Within r2SCAN+rVV10, a film of palladium monosilicide (011) on MgB9N(10-11) is found to have a shortest interfacial contact distance of 1.77 Å and an interfacial dipole shift of 0.471 eV. P63/mmc Hf(10-10) on P21/c Ba2TiO4(010) was studied in r2SCAN+rVV10, where its shortest interfacial contact distance equals 2.00 Å and its interfacial dipole shift equals 3.40 eV. Within r2SCAN+rVV10, a film of terbium oxytelluride (101) on silicon(111) is found to have a shortest interfacial contact distance of 1.72 Å. a film of tungsten mononitride (10-10) on cadmium cyanamide (01-12) was studied in r2SCAN+rVV10, where its shortest interfacial contact distance equals 2.12 Å and its interfacial dipole shift equals 0.927 eV. a film of platinum(111) on tetraindium triselenide (010) was studied in r2SCAN+rVV10, where its shortest interfacial contact distance equals 2.37 Å and its interfacial dipole shift equals 1.43 eV. P-6m2 NbN(10-10) on Pnna GeAsSe(001) was studied in r2SCAN+rVV10, where its shortest interfacial contact distance equals 3.15 Å and its interfacial dipole shift equals 0.0315 eV. a film of nickel(100) on AlGaAs2(001) [zincblende (100)] was studied in r2SCAN+rVV10, where its shortest interfacial contact distance equals 2.30 Å and its interfacial dipole shift equals 0.398 eV. a film of zirconium(0001) on magnesium antimonate (001), coincidence cell 3 was studied in r2SCAN+rVV10, where its shortest interfacial contact distance equals 2.00 Å and its interfacial dipole shift equals -0.674 eV. Within r2SCAN+rVV10, a film of trigonal silicon nitride (10-10) on tin dioxide (100) is found to have a shortest interfacial contact distance of 1.63 Å and an interfacial dipole shift of 2.18 eV. Within r2SCAN+rVV10, a film of molybdenum disilicide (101) on cubic cadmium selenide (110) is found to have a shortest interfacial contact distance of 2.28 Å and an interfacial dipole shift of 0.702 eV. I4/mcm Hf2Ge(101) on P63/mmc GaSe(0001) was studied in r2SCAN+rVV10, where its shortest interfacial contact distance equals 2.73 Å and its interfacial dipole shift equals -0.440 eV. Within r2SCAN+rVV10, a film of monoclinic molybdenum dioxide (10-1) on KErS2(10-14) is found to have a shortest interfacial contact distance of 2.29 Å and an interfacial dipole shift of 1.81 eV. Within r2SCAN+rVV10, a film of rhenium(0001) on lanthanum ferrite (110) is found to have a shortest interfacial contact distance of 1.99 Å and an interfacial dipole shift of 1.34 eV. Within r2SCAN+rVV10, a film of titanium nitride (100) on CaMg2Bi2(10-11) is found to have a shortest interfacial contact distance of 2.15 Å and an interfacial dipole shift of -0.423 eV. a film of A15 tungsten(100) on indium tantalate (010) was studied in r2SCAN+rVV10, where its shortest interfacial contact distance equals 2.06 Å and its interfacial dipole shift equals 0.204 eV. I4/mmm Na3PaF8(112) on Fd-3m Si(111), fit 2 was studied in r2SCAN+rVV10, where its shortest interfacial contact distance equals 1.72 Å.